Calculated properties

Calculations on ZrOS (P213) with MACE-MPA-0 (machine-learned potential) yield a formation energy of -2.55 eV per atom.
With DFT (r2SCAN), we obtain for rhombohedral BaSrZr2O6 (R3m, rhombohedral) a formation energy of -3.57 eV per atom.
With PW91, we obtain for ScCuSi (P-62m) (remark: doubtful: it includes the strain energy of another functional's geometry) a formation energy of -0.66 eV per atom.
Calculations on cubic rubidium hexabromotellurate(IV) (Fm-3m, cubic) with MACE-MPA-0 (machine-learned potential) yield a formation energy of -1.23 eV per atom.
Calculations on orthorhombic Ni3PdPt2Si3 (Amm2, orthorhombic) with DFT (PBE) yield a formation energy of -0.55 eV per atom.
Calculations on chalcopyrite-type zinc germanium diphosphide with PET-OMat-S+D3(BJ) (machine-learned potential) yield a formation energy of -0.20 eV per atom. Experiment gives ZnGeP2 (I-42d) a formation enthalpy of -96.7 kJ/mol.
Calculations on CuPt-type In0.5Ga0.5P with PBEsol+D3(BJ) (remark: doubtful: it includes the strain energy of another functional's geometry) yield a formation energy of -0.22 eV per atom.
Calculations on monoclinic WMoP2As2 (Cm, monoclinic) with rSCAN (remark: doubtful: it includes the strain energy of another functional's geometry) yield a formation energy of -0.31 eV per atom.
With DFT (PBEsol), we obtain for orthorhombic ordered Sn0.25Si0.75O2 (Pmmm, orthorhombic) a formation energy of -2.39 eV per atom.
With vdW-DF2, we obtain for tetragonal Ca2ZnCdO4 (P-42m, tetragonal) a formation energy of -2.42 eV per atom.
With rSCAN, we obtain for an isolated sheet of monoclinic ZrSnS4 (P2/m, monoclinic) (1 monolayer) (remark: doubtful: it includes the strain energy of another functional's geometry) a formation energy of -1.09 eV per atom.
Calculations on monoclinic SnSi3CGe3 (Cm, monoclinic) with DFT (PBE) (remark: doubtful: it includes the strain energy of another functional's geometry) yield a formation energy of 0.19 eV per atom.
With WC, we obtain for orthorhombic bismuth orthophosphate (Cmcm, orthorhombic) (remark: doubtful: it includes the strain energy of another functional's geometry) a formation energy of -1.98 eV per atom. Measurements on BiPO4 (monoclinic, P21/c) find a formation enthalpy of -1173 kJ/mol, or -2.026 eV/atom.
With SevenNet-0 (machine-learned potential), we obtain for BaCaZrTiO6 (F-43m) a formation energy of -3.14 eV per atom.
With SevenNet-0 (machine-learned potential), we obtain for rhombohedral Y3ScIn4O12 (R3, rhombohedral) a formation energy of -2.56 eV per atom.
Calculations on ullmannite nickel antimonide sulfide with PET-OMat-S (machine-learned potential) yield a formation energy of -0.31 eV per atom.